Simulation summary

| crystal | space group | case | experimental value | functional | remark | surface energy [J/m²] |
|---|---|---|---|---|---|---|
| orthorhombic Ga3PAs2 | Imm2 | (100) facet, 5.9 Å thick film | - | GGA-PBE | doubtful: it includes the strain energy of another functional's geometry | 0.6 |
| tetragonal sodium lanthanum titanate | I-42m | (100) facet, 8.2 Å thick film | - | PET-MAD-S 1.6 (machine-learned potential) | - | 1.2 |
| fcc copper | - | (110) facet, 8.7 Å thick film | Cu (fcc, Fm-3m): mean surface energy 1.7 J/m² | GGA-PBEsol | doubtful: it includes the strain energy of another functional's geometry | 1.9 |
| trigonal zinc silicon nitride | P3m1 | (11-20) facet, 9.2 Å thick film | - | MACE-MPA-0+D3(BJ) (machine-learned potential) | - | 1.4 |
| tetragonal Ta5As4 | I4/m | (110) facet, 20.8 Å thick film | - | PET-OMat-S (machine-learned potential) | - | 0.9 |
| Mg4CdO5 | Immm | (010) surface, 4.4 Å film | - | PBE+D3 | doubtful: it includes the strain energy of another functional's geometry | 1.2 |
| orthorhombic ZrPtSi | Pnma | (010) facet, 5.9 Å thick film | - | SCAN | doubtful: it includes the strain energy of another functional's geometry | 2.5 |
| L11 NiCu | R-3m | (10-10) facet, 4.3 Å thick film | - | GGA-PBEsol | - | 2.3 |
| orthorhombic strontium zirconium oxide | Pnma | (001) facet, 11.5 Å thick film | - | GGA-PBE | doubtful: it includes the strain energy of another functional's geometry | 1.2 |
| L12 Ni3Fe | Pm-3m | (111) facet, 4.1 Å thick film | - | GGA-PBE | - | 2.0 |
| B2 CoTi | Pm-3m | (110) surface, 4.2 Å film | - | MEAM (force field) | - | 2.5 |
| cubic BAs | F-43m | (110) surface, 10.1 Å film | - | PBE+D3(BJ) | doubtful: it includes the strain energy of another functional's geometry | 1.9 |